* BaCaSn [P-62m, No. 189]: r2SCAN ratio of absorption cross-section to particle volume for a small sphere suspended in water at wavelengths of 400 to 700 nm 18 μm²/μm³, ratio of absorption cross-section to particle volume for a small sphere suspended in water at wavelengths of 700 to 1350 nm 2.9 μm²/μm³
* Sr2Pd3AuAs4 [P-4m2, No. 115]: r2SCAN ratio of absorption cross-section to particle volume for a small sphere suspended in water at wavelengths of 400 to 700 nm 30 μm²/μm³, ratio of absorption cross-section to particle volume for a small sphere suspended in water at wavelengths of 700 to 1350 nm 5.6 μm²/μm³
* NiIr2Zn3 [Cmmm, No. 65]: r2SCAN ratio of absorption cross-section to particle volume for a small sphere suspended in water at wavelengths of 400 to 700 nm 18 μm²/μm³, ratio of absorption cross-section to particle volume for a small sphere suspended in water at wavelengths of 700 to 1350 nm 6.5 μm²/μm³
* Ta2Al5Ge5 [Cmcm, No. 63]: r2SCAN ratio of absorption cross-section to particle volume for a small sphere suspended in water at wavelengths of 400 to 700 nm 7.9 μm²/μm³, ratio of absorption cross-section to particle volume for a small sphere suspended in water at wavelengths of 700 to 1350 nm 3.5 μm²/μm³
* Ni6Zn5Al [P2/m]: r2SCAN ratio of absorption cross-section to particle volume for a small sphere suspended in water at wavelengths of 400 to 700 nm 26 μm²/μm³, ratio of absorption cross-section to particle volume for a small sphere suspended in water at wavelengths of 700 to 1350 nm 5.4 μm²/μm³
* YNiRhIn [F-43m, No. 216]: r2SCAN ratio of absorption cross-section to particle volume for a small sphere suspended in water at wavelengths of 400 to 700 nm 22 μm²/μm³, ratio of absorption cross-section to particle volume for a small sphere suspended in water at wavelengths of 700 to 1350 nm 7.3 μm²/μm³
* Y5ZrBi6 [C2/m, No. 12]: r2SCAN+rVV10 ratio of absorption cross-section to particle volume for a small sphere suspended in water at wavelengths of 400 to 700 nm 12 μm²/μm³, ratio of absorption cross-section to particle volume for a small sphere suspended in water at wavelengths of 700 to 1350 nm 4.6 μm²/μm³
* WN [Pnma]: r2SCAN ratio of absorption cross-section to particle volume for a small sphere suspended in water at wavelengths of 400 to 700 nm 12 μm²/μm³, ratio of absorption cross-section to particle volume for a small sphere suspended in water at wavelengths of 700 to 1350 nm 4.6 μm²/μm³
* FeNi5Pt2 [I4/mmm]: r2SCAN ratio of absorption cross-section to particle volume for a small sphere suspended in water at wavelengths of 400 to 700 nm 13 μm²/μm³, ratio of absorption cross-section to particle volume for a small sphere suspended in water at wavelengths of 700 to 1350 nm 3.1 μm²/μm³
* LaSc2ZrO [P4/mmm, No. 123]: r2SCAN ratio of absorption cross-section to particle volume for a small sphere suspended in water at wavelengths of 400 to 700 nm 19 μm²/μm³, ratio of absorption cross-section to particle volume for a small sphere suspended in water at wavelengths of 700 to 1350 nm 5.4 μm²/μm³
* BaMg8Ag4 [I4/mmm, No. 139]: r2SCAN ratio of absorption cross-section to particle volume for a small sphere suspended in water at wavelengths of 400 to 700 nm 21 μm²/μm³, ratio of absorption cross-section to particle volume for a small sphere suspended in water at wavelengths of 700 to 1350 nm 2.6 μm²/μm³
* Mg3NiGa3 [C2/m, No. 12]: r2SCAN ratio of absorption cross-section to particle volume for a small sphere suspended in water at wavelengths of 400 to 700 nm 13 μm²/μm³, ratio of absorption cross-section to particle volume for a small sphere suspended in water at wavelengths of 700 to 1350 nm 4.3 μm²/μm³
* ordered Ta0.5Nb0.5Au2 [Cmmm, No. 65]: r2SCAN ratio of absorption cross-section to particle volume for a small sphere suspended in water at wavelengths of 400 to 700 nm 22 μm²/μm³, ratio of absorption cross-section to particle volume for a small sphere suspended in water at wavelengths of 700 to 1350 nm 3.9 μm²/μm³
* V4Ga2N [I41/amd, No. 141]: r2SCAN ratio of absorption cross-section to particle volume for a small sphere suspended in water at wavelengths of 400 to 700 nm 14 μm²/μm³, ratio of absorption cross-section to particle volume for a small sphere suspended in water at wavelengths of 700 to 1350 nm 4.4 μm²/μm³
* Hf3Zr3ZnSb2 [P-62m, No. 189]: r2SCAN ratio of absorption cross-section to particle volume for a small sphere suspended in water at wavelengths of 400 to 700 nm 15 μm²/μm³, ratio of absorption cross-section to particle volume for a small sphere suspended in water at wavelengths of 700 to 1350 nm 4.4 μm²/μm³
* ordered Hf2Te2.5S0.5 [C2/m, No. 12]: r2SCAN+rVV10 ratio of absorption cross-section to particle volume for a small sphere suspended in water at wavelengths of 400 to 700 nm 16 μm²/μm³, ratio of absorption cross-section to particle volume for a small sphere suspended in water at wavelengths of 700 to 1350 nm 3.9 μm²/μm³